## gas-phase dissociation TaCl5(PMe3)⁺ → TaCl5⁺ + PMe3
ωB97M-V//ωB97X-D3(BJ) results
remark: not checked against measurements
0 K dissociation energy: 2.85 eV

## the gas-phase dissociation SiCl2(SMe)⁻ → SiCl2 + SMe⁻
ωB97M-V//ωB97X-D3(BJ) results
remark: not checked against measurements
0 K dissociation energy: 2.68 eV

## gas-phase dissociation CuCp(CO)⁺ → CuCp⁺ + CO
ωB97M-V//ωB97X-D3(BJ) results
remark: not checked against measurements
0 K dissociation energy: 1.50 eV

## gas-phase dissociation n-C3F7OCF=CF2⁻ → CF3CFCF2OCFCF2 + F⁻, parent molecule: perfluoro(propyl vinyl ether)
ωB97M-V//ωB97X-D3(BJ) results
remark: not checked against measurements
0 K dissociation energy: 2.09 eV